First-principles data

IrF4 [Fdd2, no. 43], at p = 7.5 GPa by SCAN+rVV10 => net magnetic moment 0.20 μB per atom
Ni3Fe [I4/mmm, no. 139] by mBEEF => net magnetic moment 1.27 μB per atom [lab value: Ni3Fe (Cu3Au type, Pm-3m): saturation moment per atom = 1.2 μB (ordered, approximate)]
MgNi6Ga [P4/mmm] by r²SCAN+SOC => net magnetic moment 0.28 μB per atom
Cr2LaSi2 [I4/mmm, no. 139] by r²SCAN => net magnetic moment 0.00 μB per atom
Ni3Co [I4/mmm, no. 139] by MS-PBEl => net magnetic moment 0.96 μB per atom [lab value: Co0.25Ni0.75 (alloy, fcc, Fm-3m): saturation moment per atom = 0.876 μB (298 K)]
MnC18N5H16O4 [P-1], +1.5% uniaxial strain along [001] by r²SCAN => net magnetic moment 0.09 μB per atom
LaMnP2 [R-3m], on the lattice of LaTiP2 by r²SCAN => net magnetic moment 0.89 μB per atom
RuCrP [Pnma, no. 62] by BLYP => net magnetic moment 0.00 μB per atom
Au2Ni2V2O11 [C2/m] by PBE+U => net magnetic moment 0.12 μB per atom
RuMn3Ti4 [Pmmm, no. 47] by MS-PBEl => net magnetic moment 0.24 μB per atom
Rb2NaFeH6 [P-3m1] by BEEF-vdW => net magnetic moment 0.10 μB per atom
Pd2PuSi2 [I4/mmm, no. 139], +0.8% biaxial strain parallel to (110) by LDA+SOC => net magnetic moment 0.00 μB per atom